Simulation summary

La2TaNbO8 (space group C2), +0.8% biaxial strain in the (100) plane by TASK -> calculated smallest direct gap 5.114 eV
Sc2RuNi (space group Fm-3m) by PET-OMat-S (machine-learned potential) (remark: without LO-TO splitting) -> highest Γ-point phonon frequency 260 1/cm
Pb8S5SeTe2 (space group P2/m), +1.5% [001] uniaxial strain by DFT (r2SCAN) -> E(ε) − E(0) 0.997 meV atom⁻¹, σ_uniaxial (tensile > 0) 0.769 GPa
Zr4CrN5 (space group R-3m), +2.4% uniaxial strain along [0001] by DFT (PBEsol) -> cell volume per atom 11.2 Å3/atom
Ru3CuZn4 (space group Cmcm) by DFT (PBEsol) -> density of states N(E) averaged over approximately EF ± 0.4 eV 0.980 states/eV per atom
magnesium cyanamide (space group R-3m), biaxial ε∥ = -0.5%, (11-20) plane by M06-SX -> calculated Eg 5.74 eV
MnFe5Ni2 (space group I4/mmm) by DFT (r2SCAN) -> density of states N(E) averaged over approximately EF ± 0.4 eV 0.856 states/eV per atom, DOS spin polarization near EF -62.05 %, largest on-site spin moment 3.110 μB
Mg5Ag6Cd (space group Immm) by HISS -> density of states N(E) averaged over approximately EF ± 0.4 eV 0.235 states/eV per atom
SrZrPI (space group R3m) by SCAN -> mean carrier speed at the Fermi energy 1.543 10⁵ m/s
CdScBi (space group P4/nmm) by vdW-DF2 -> cell volume per atom 29.7 Å3/atom
Rh7Li (space group Fm-3m) by HSE12s -> cell volume per atom 13.1 Å3/atom
Ti6NiAs2 (space group P-62m) by hybrid DFT (HSE06) -> calculated Eg 0.00 eV